First-principles data

[HSE06 hybrid DFT] 4H-SiC (P63mc), B on C's site next to interstitial C, 4H polytype, charge 0, spin 1/2, on the quasi-cubic site of C, about Cs symmetry, nucleus: Si with 3 C at 1.86 to 1.88 Å and 1 B at 1.90 Å, 2.56 Å from the atom with the most spin (remark: this charge is never the stable one; the isotropic part lacks core polarization): ²⁹Si Fermi contact term = -147 MHz, anisotropic ²⁹Si hyperfine constant b (A∥ = a + 2b) = -13.1 MHz
[r2SCAN on HSE06 geometries] silicon-I, substitutional carbon impurity adjacent to a substitutional platinum impurity, charge -1, spin 1/2, about Cs symmetry, nucleus: Si with 4 Si at 2.35 to 2.37 Å, 3.8 Å from the atom with the most spin, mean of 2 alike (remark: the isotropic part lacks core polarization): ²⁹Si Fermi contact term = -38.7 MHz, anisotropic ²⁹Si hyperfine constant b (A∥ = a + 2b) = -3.47 MHz
[PBEsol on HSE06 geometries] α-quartz SiO2 (P3221), Zr on Si's site next to interstitial H, charge 0, spin 1/2, about C1 symmetry, nucleus: Si with 4 O at 1.61 to 1.62 Å, 4.93 Å from the atom with the most spin (remark: this charge is never the stable one; the isotropic part lacks core polarization): ²⁹Si Fermi contact term = -27.0 MHz, anisotropic ²⁹Si hyperfine constant b (A∥ = a + 2b) = -0.97 MHz
[DD-PBE0 on HSE06 geometries] beta-Si3N4 (P63/m), interstitial Ta, charge +2, spin 3/2, about S6 symmetry, nucleus: Si with 4 N at 1.70 to 1.78 Å, 2.85 Å from the atom with the most spin, mean of 6 alike (remark: the isotropic part lacks core polarization): ²⁹Si Fermi contact term = -1.48 MHz, anisotropic ²⁹Si hyperfine constant b (A∥ = a + 2b) = -0.52 MHz